GaNaTe₂ (I4/mcm, #140)
functional: the study of doping limits (r2SCAN+rVV10, against HSE06's band edges)
VBM-referenced Fermi energy at the hole-doping limit: -0.24 eV
E_C − E_F at the n-type doping limit: -0.17 eV

V2SiTe4 (P-1)
functional: r2SCAN+rVV10
mean atomic volume: 24.3 Å^3/atom